Calculated properties

Task: estimate the DD-PBE0 on HSE06 geometries result for an Al antisite on the N site in aluminium nitride (charge 0, spin 1, about C3v symmetry, nucleus: Al with 4 Al at 2.29 to 2.33 Å, part of the defect and with the most spin).
Answer: ²⁷Al nuclear quadrupole coupling constant (NQCC) -26.8 MHz and spin density integrated over the atom's Voronoi cell 0.761 electrons

Task: estimate the HSE06 result for a vacancy–Mg defect pair (V(O)–Mg(Al)) in sapphire (aluminium oxide) (charge 0, spin 1/2, about C1 symmetry, nucleus: Al with 5 O at 1.84 to 1.96 Å, with the most spin).
Answer: ²⁷Al nuclear quadrupole coupling constant (NQCC) 5.80 MHz, EFG asymmetry parameter η 0.35, spin density integrated over the atom's Voronoi cell 0.254 electrons, Ns↑ − Ns↓ in the atom's PAW sphere 0.022 electrons, PAW-sphere p spin population of the atom 0.036 electrons and atomic d spin population ρd (PAW sphere) 0.012 electrons